RPBE//r2SCAN+rVV10 gives the reaction MoO2Cl* → MoO2* + Cl* (further dissociation; following MoO2Cl2 → MoO2Cl* + Cl*; the grafted Mo is bonded to one Si of the surface) on bare p(2×2) reconstruction of Si(100), dimers buckled (slab model with a 1.18 nm² lateral cell) (remark: not checked against measurements; a lower path may exist; a spin crossing wasn't calculated; its electronic state is in doubt; other bonds change too; the products lie above the transition state; the saddle covers only part of the step) an activation barrier, largest rise from a minimum to a saddle of 1.33 eV.
HSE06-D3(BJ)//r2SCAN+rVV10 gives the reaction O-Cu(acac)* + H2 → O-CuH* + Hacac (co-reactant's ligand exchange; following O-H* + Cu(acac)2 → O-Cu(acac)* + Hacac; the grafted Cu is bonded to one O of the surface) on α-cristobalite SiO2(101) with 4.9 Q3 silanols (single Si-OH) per nm² (slab model with a 1.63 nm² lateral cell) (remark: r2SCAN+rVV10 missed its lab check on barriers) a surface reaction barrier from the adsorbed reactant, E_act of 1.12 eV, an E_TS − E(separated reactants) of 1.06 eV, an energy barrier of the reverse surface reaction, from adsorbed products of 0.68 eV and an overall reaction barrier, maximum energy rise from any state to a subsequent state, including product desorption of 1.53 eV.
HSE06-D3(BJ)//r2SCAN+rVV10 predicts that the etch step Cl2(g) → Cl (on 1 Al) + Cl (on 1 O) (Cl2 breaking its Cl-Cl bond) on clean (1-102) face of α-phase Al2O3 (simulation box with 1.22 nm² in-plane area) (remark: not checked against measurements; a lower path may exist) has an E(TS) − E(adsorbed reactants) of 0.66 eV, an energy of the transition state with respect to the infinitely separated reactants of -0.03 eV and a reverse activation energy of 0.53 eV.
r2SCAN+rVV10 gives the reaction Zn-O + H2 → Zn-H + H-O of one molecule with one Zn-O bond in ZnSnO3 in non-crystalline form (single representative site, bond length 2.07 Å, nearest neighbors 4 O for the attacked Zn and 3 Zn and 1 Sn for the leaving O, whose other bonds lie at 80°, 109° and 125° to the breaking bond) (remark: barely checked against measurements; a learned potential made the glass; other bonds change too; probably about 0.2 eV too low, to judge by coupled cluster on molecules; the search is unsure in glasses with a metal; reducing the cations instead may be far more favourable; includes the molecule's move from another atom, where it may react more easily; a higher saddle may lie on the way) an E_act with respect to the molecule's most favorable state next to the bond of 1.18 eV.
ωB97M-V//r2SCAN+rVV10 predicts that the reaction Cl* + H* → HCl(g) (recombinative desorption) at two bonded surface atoms (In-Cl and N-H) on otherwise clean InN(11-20) (1.40 nm² cell) (remark: r2SCAN+rVV10 missed its lab check on barriers; no saddle was found) has an E_act of 2.81 eV.
RPBE//r2SCAN+rVV10 gives the reaction SiH2Cl2(g) + Cl* → H* + SiHCl3(g) (exchange with a surface group; the two bonds swap partners) at a surface Sn atom next to Ge on Cl/Ge(001)-(2×1) (slab model with a 2.56 nm² lateral cell) (remark: not checked against measurements) a surface reaction barrier from the adsorbed reactant, E_act of 1.45 eV, an E_TS − E(separated reactants) of 1.86 eV, an energy barrier of the reverse surface reaction, from adsorbed products of 1.83 eV and an overall reaction barrier, maximum energy rise from any state to a subsequent state, including product desorption of 1.86 eV.
rev-vdW-DF2 on r2SCAN+rVV10 geometries gives the reaction Al-O + H2 → Al-H + H-O of one molecule with one Al-O bond in amorphous Al2SiO5 (at the bond with the lowest transition state found) (remark: barely checked against measurements; a learned potential made the glass; probably about 0.2 eV too low, to judge by coupled cluster on molecules; the search is unsure in glasses with a metal) an E_act with respect to the molecule's most favorable state next to the bond of 0.96 eV.
ωB97M-V//r2SCAN+rVV10 predicts that the ligand transfer Cl* + HBr → Br* + HCl, which hands Br to a top Cu atom (originally bonded to 3 Cl) on CuCl(110) surface (periodic surface cell, 1.60 nm² in area) (remark: r2SCAN+rVV10 missed its lab check on barriers; a lower path may exist; the whole slab distorted, so it may not be the real surface) has a forward activation barrier starting from the adsorbed reactant of 0.51 eV, an E_TS − E_separated reactants of 0.22 eV, a transition-state energy relative to the adsorbed products of 0.78 eV and an overall activation energy with desorption included, taken as the largest climb from any state to a later one of 0.51 eV.
PBE0-D3(BJ) on r2SCAN+rVV10 geometries gives the reaction Si-O + NH3 → Si-NH2 + H-O of one molecule with one Si-O bond in La2Si2O7 in non-crystalline form (at one 1.64 Å bond selected for low product energy, attacked Si coordinated by 4 O, leaving O by 1 Si and 2 La, its other bonds at 86° and 165° to the breaking bond) (remark: barely checked against measurements; a learned potential made the glass; other bonds change too; probably about 0.2 eV too low, to judge by coupled cluster on molecules; the search is unsure in glasses with a metal; includes the molecule's move from another atom, where it may react more easily) an E_act with respect to the molecule's most favorable state next to the bond of 2.88 eV.
RPBE//r2SCAN+rVV10 predicts that the reaction GaMe3 → GaMe2* + Me* (dissociative adsorption) on uncovered TiN(100) surface (slab model with a 1.16 nm² lateral cell) (remark: r2SCAN+rVV10 missed its lab check on barriers; its electronic state is in doubt; the saddle may be that of another motion) has a surface reaction barrier from the adsorbed reactant, E_act of 1.28 eV, an E_TS − E(separated reactants) of 1.40 eV, a reverse activation energy of 0.64 eV and a maximum uphill energy along the reaction pathway, from any state to any later one of 1.40 eV.
HSE06-D3(BJ)//r2SCAN+rVV10 gives the etch step (*Ge)(*GeH)GeF2 → the surface without it + GeF2(g) (GeF2 leaving; once the site has reacted with 1 HF) on H-Ge(110) surface with each top Ge atom singly terminated (simulation box with 1.36 nm² in-plane area) (remark: r2SCAN+rVV10 missed its lab check on barriers) a forward barrier height ΔE‡ of 1.66 eV and a backward activation energy E_a,b (adsorbed products as reference) of 0.81 eV.
rev-vdW-DF2 on r2SCAN+rVV10 geometries predicts that the reaction Ge-Ge + H2S → Ge-SH + H-Ge of one molecule with one Ge-Ge bond in GeSe in non-crystalline form (chosen typical bond 2.6 Å, attacked Ge 3×Se + 1×Ge, leaving Ge 2×Se + 1×Ge at 94°, 103° to the bond) (remark: barely checked against measurements; a learned potential made the glass; other bonds change too; probably about 0.2 eV too low, to judge by coupled cluster on molecules; includes the molecule's move from another atom, where it may react more easily; the attacked bond doesn't fully break) has an E_act with respect to the molecule's most favorable state next to the bond of 1.05 eV.